Computed values

Q: What does r2SCAN+rVV10 give for Rb$_{3}$NaMg$_{6}$Sn$_{2}$O$_{12}$ [C2/m, No. 12]?
A: The cell volume per atom is 12.0 Å^3/atom.

Task: estimate the r²SCAN result for PtTi$_{35}$N$_{36}$ [P4/mmm, No. 123].
Answer: crystal density 5.74 g cm⁻³, ΔE vs. competing phases 62 meV/atom, cohesive energy 6.59 eV atom⁻¹ and density of states at the Fermi level 0.40 per eV per atom